Simulation summary

MnTe₇Y₂ [Cmcm, No. 63], wavelength: 633, thickness: 10 by r2SCAN+rVV10, from the optical spectrum -> ħω_p (Drude) 5.35 eV
BaTaO3 [Pm-3m] by r2SCAN, from the optical spectrum -> ħω_p (Drude) 4.87 eV
Be12GeB6 [P1] by r2SCAN, from the optical spectrum -> ħω_p (Drude) 5.20 eV
Li5Ti8O16 [R-3m] by r2SCAN, from the optical spectrum -> ħω_p (Drude) 2.08 eV
Mg₂N₅Zr₃ [I4/mmm, No. 139] by r2SCAN+rVV10, from the optical spectrum -> ħω_p (Drude) 4.37 eV
K₈Mo₇O₂₄Ta [P4/mmm, No. 123] by r2SCAN, from the optical spectrum -> ħω_p (Drude) 4.03 eV
Se₁₀Sn₄Y₉ [C2/m, No. 12] by r2SCAN, from the optical spectrum -> ħω_p (Drude) 3.66 eV
AsSc₂Te [P6₃/mmc, No. 194] by r2SCAN+rVV10, from the optical spectrum -> ħω_p (Drude) 3.32 eV
Hf₂LuMgN₄ [I4̄m2, No. 119] by r2SCAN, from the optical spectrum -> ħω_p (Drude) 4.85 eV
Hf₂S₄Zn [P4̄m2, No. 115] by r2SCAN, from the optical spectrum -> ħω_p (Drude) 2.12 eV
Al₁₂Li₁₂Mg₅ [I4̄3m, No. 217] by r2SCAN, from the optical spectrum -> ħω_p (Drude) 2.93 eV
Cu7S3Cl4 [Cm] by r2SCAN, from the optical spectrum -> ħω_p (Drude) 2.18 eV
B2 TcV, wavelength: 633, thickness: 10 by PBEsol, from the optical spectrum -> ħω_p (Drude) 5.73 eV
Bi₃O₄Sr₂TeY₄ [P4/mmm, No. 123] by r2SCAN, from the optical spectrum -> ħω_p (Drude) 4.51 eV
CaGa₂Ni [Cmcm, No. 63] by r2SCAN+rVV10, from the optical spectrum -> ħω_p (Drude) 5.05 eV
AuMg₂PtSbSn [R3m, No. 160], wavelength: 633, thickness: 10 by PBEsol, from the optical spectrum -> ħω_p (Drude) 6.01 eV